First-principles data

At the PBE level, the (11-20) surface of ZnSiP<sub>2</sub> (space group No. 156) (5.7 Å slab) shows a computed band gap of 0.00 eV. When bulk ZnSiP2 (chalcopyrite, I-42d) is measured, the band gap is 2.1 eV. At the PBEsol level, Cs<sub>3</sub>SrPb<sub>2</sub>Cl<sub>9</sub> (space group No. 164) shows a formation energy of -1.82 eV per atom. At the r²SCAN level, a V<sub>Ga</sub><sup>0</sup> center (site 1 of 4) in ScGa<sub>4</sub>Al<sub>3</sub>N<sub>8</sub> (space group No. 6) (32 atoms/cell) (remark: doubtful: the cell, or its vacuum, may be too small for this result) shows a net spin moment of the cell of 0.999 μB and a largest spin moment on one atom of 0.573 μB. According to Stillinger-Weber (force field), Cd<sub>4</sub>ZnS<sub>3</sub>Se<sub>2</sub> (space group No. 44) (remark: without LO-TO splitting) has a highest zone-center phonon of 424 cm⁻¹.